Computed values

We ran r2SCAN meta-GGA on the (21-31) hexagonal Sn7Rh12Sr2 surface in P-6 and found that its surface energy is 1.36 J/m2.
We ran r2SCAN meta-GGA on the (010) orthorhombic TaYN2 surface in Pnma and found that its surface energy is 2.13 J/m2.
When the (100) cubic Hg3MgTe4 surface in P-43m is calculated with r²SCAN+rVV10, the surface energy is 0.23 J/m2.
We ran r²SCAN+rVV10 on the (001) monoclinic BiSb3S6 surface in P2_1/m and found that its surface energy is 0.27 J/m2.
When the (111) surface of NaLaSe4 in P4/nbm is calculated with r²SCAN+rVV10, the surface energy is 0.59 J/m2.
We ran r2SCAN meta-GGA on the (001) tetragonal Hg6Ac surface in P4/mmm and found that its surface energy is 0.41 J/m2.
When the (30-31) surface of SrSn3O4 in P-62c is calculated with r2SCAN meta-GGA (remark: perhaps lowered by a distortion), the surface energy is 0.59 J/m2.
We ran r2SCAN meta-GGA on the (103) tetragonal CuTi2 surface in I4/mmm and found that its surface energy is 2.09 J/m2.
We ran r2SCAN meta-GGA on the (0001) hexagonal CuSrGe surface in P-6m2 and found that its surface energy is 1.07 J/m2.
We ran r2SCAN meta-GGA on the (102) surface of KInSe2 in I-42d and found that its surface energy is 0.37 J/m2.
We ran r2SCAN meta-GGA on the (114) tetragonal SnPt2 surface in I4/mmm and found that its surface energy is 1.03 J/m2.
We ran r2SCAN meta-GGA on the (011) orthorhombic Ba4SbCl5 surface in Immm (remark: may be polar) and found that its surface energy is 0.33 J/m2.